Simulation summary

We ran r2SCAN+rVV10 on Rb2Ti2Se5 (C2/m) and found that its magnetization M is 0.0 μB per atom. When PbBe8Ge7As4P12 (P1) is calculated with r2SCANh, the magnetization M is 0.0 μB per atom. When Ti8In4CN3 (P-3m1) is calculated with DFT (r2SCAN), the magnetization M is 0.0 μB per atom. We ran r2SCAN+rVV10 on NaCl-type mercury(II) telluride and found that its magnetization M is 0.0 μB per atom.